With r²SCAN+rVV10, we obtain for 3R-MoSSe (300 K) a wavenumber below which vibrational modes carry 50% of the heat current of 81 cm-1 and a wavenumber below which vibrational modes carry 90% of the heat current of 141 cm-1.